Simulation summary

## MnIn₂GeO₆ (R3, rhombohedral), Cu_Mn, substituted fraction x = 1/4
DFT (r2SCAN) results
unit-cell parameter a: 5.298 angstrom
length of lattice vector c: 14.04 angstrom
average of the 3 shortest interatomic distances from the doping site: 1.995 angstrom
change in average atomic volume: -0.815 %

## SnPbGe₄Si₁₀ (Amm2, orthorhombic)
SevenNet-0 (machine-learned potential) results
E_f: 0.11 eV atom⁻¹

## Fr₃KBr₂Cl₂ (Cmmm, orthorhombic)
hybrid DFT (HSE06) results
average distance from Cl to its 6 nearest neighbors: 3.579 angstrom

## Pt₂CuAl₂ (P4/mbm, tetragonal)
OFR2 results
D(E) averaged from about 0.4 eV below to about 0.4 eV above EF: 0.245 states/eV per atom

## CuF₃ (P6₃22, hexagonal), neutral Va_Cu, calculated in a cell of 24 atoms
PBEsol+DMFT results
largest long-lived d-shell local moment in the paramagnetic state: 1.769 μB
maximum instantaneous local moment of a d shell: 1.831 μB

## InAl2As2Sb (I-4m2), (100) surface, 4.2 Å film
DFT (r2SCAN) results
electron affinity: 3.55 eV

## Cd₅ZnS₂Se₄ (Cm, monoclinic)
DFT (r2SCAN) results
unit-cell parameter a: 15.62 angstrom
unit cell dimension b: 4.214 angstrom
length of lattice vector c: 10.06 angstrom

## NbSi₄C₅ (P3m1, trigonal), Fe_Nb, substituted fraction x = 1/7
DFT (PBEsol) results
D(E) averaged from about 0.4 eV below to about 0.4 eV above EF: 0.190 states/eV per atom
spin polarisation in the vicinity of the Fermi level: -22.26 %
total magnetization of the cell: 0.367 μB
max. atomic spin moment ms: 1.723 μB

## Rb2PdO2 (Immm), (010) surface, 6.1 Å film
DFT (LDA) results
remark: doubtful: it includes the strain energy of another functional's geometry
surface energy: 0.58 J m-2

## Hf₂Fe₃Sn (P6₃/mmc, hexagonal), neutral Va_Sn, calculated in a cell of 36 atoms
DFT (r2SCAN) results
mean outward NN displacement Δr around the defect: -0.147 angstrom
max. displacement of host atoms: 0.151 angstrom

## AuSn4Sb (C2/c), (001) surface, 5.9 Å film
DFT (PBEsol) results
surface energy: 0.31 J m-2

## NbFe₄Pd (F4̄3m, cubic), neutral Fe_Pd, 24-atom cell, μi = μi(pure element)
DFT (PBEsol) results
formation energy: 0.37 eV

## Ca4Ir (I41/amd), (001) surface, 6.1 Å film
DFT (PBEsol) results
workfunction: 2.95 eV

## Sc2CoSiGe (C2/m)
DFT (r2SCAN) results
average distance from Co to its 4 nearest neighbors: 2.325 angstrom

## MgCdHg2Se4 (P3m1), neutral O interstitial, 32-atom cell
sX-LDA results
calculated widest DOS gap near the Fermi level EF: 0.698 eV
calculated energy gap between occupied and unoccupied states: 0.698 eV

## InSnSb (P6₃mc, hexagonal)
r²SCAN+SOC results
D(E) averaged from about 0.4 eV below to about 0.4 eV above EF: 0.386 states/eV per atom

## (100)-oriented V₃Si₂ surface (P4/mbm, tetragonal), 9.5-Å-thick slab
DFT (PBEsol) results
surface energy: 2.83 J m-2

## AlBAs2 (P-4m2), (100) surface, 16.4 Å film
DFT (PBEsol) results
workfunction: 4.68 eV

## MgCdZn2O4 (I-4), Cu substituting for Cd, 1 in 5
HSE12s results
calculated widest DOS gap near the Fermi level EF: 2.897 eV
calculated energy gap between occupied and unoccupied states: 2.897 eV
total magnetization of the cell: 1 μB
max. atomic spin moment ms: 0.852 μB

## HgSnBi2 (R-3m), (11-20) surface, 4.4 Å film
optB86b-vdW results
workfunction: 4.60 eV

## Ca₂Zn₃Ga₄Sn (P4̄m2, tetragonal)
EV93 results
D(E) averaged from about 0.4 eV below to about 0.4 eV above EF: 0.253 states/eV per atom

## Hf₃RhCo₂Al₃, film, in (101̄0) orientation,, thickness t ≈ 12 Å (ordered-cell indices)
HISS results
workfunction: 4.10 eV

## InAl₂NP₂ (Imm2, orthorhombic)
DFT (PBEsol) results
volume per atom: 18.2 Å^3/atom

## WIr₂Al₈ (Immm, orthorhombic)
MACE-MPA-0 (machine-learned potential) results
min. optical phonon freq. at Γ (imag. as negative): 99.44 cm^-1